Task: estimate the r²SCAN result for Ru2NiGa3 in P4/mmm.
Answer: mean density of states in a window of roughly ±0.4 eV centred on E<sub>F</sub> 0.556 states/eV per atom and highest zone-center phonon frequency of the computed cell 256.4 cm-1

Q: What does GGA-PBEsol give for Ti<sub>3</sub>VW<sub>2</sub>Rh<sub>3</sub>Ga<sub>3</sub> in Imm2, #44 (remark: not the ground state)?
A: The mean density of states in a window of roughly ±0.4 eV centred on E<sub>F</sub> is 0.979 states/eV per atom, the DOS spin polarization near E<sub>F</sub> is -6.54 %, the Hill shear modulus is 68.99 GPa, the isotropic Young's modulus in the Voigt–Reuss–Hill (VRH) scheme is 185.0 GPa, the highest zone-center phonon frequency of the computed cell is 270.7 cm-1 and the largest local spin magnetic moment μ<sub>spin</sub> is 2.238 μB.

Q: What does r²SCAN give for Mg8Sr3Er in P-4m2 (remark: doubtful)?
A: The mean density of states in a window of roughly ±0.4 eV centred on E<sub>F</sub> is 0.841 states/eV per atom.

Q: What does optB88-vdW give for CuPdNi2 in P2/m?
A: The mean density of states in a window of roughly ±0.4 eV centred on E<sub>F</sub> is 1.332 states/eV per atom, the DOS spin polarization near E<sub>F</sub> is -48.23 % and the largest local spin magnetic moment μ<sub>spin</sub> is 0.586 μB.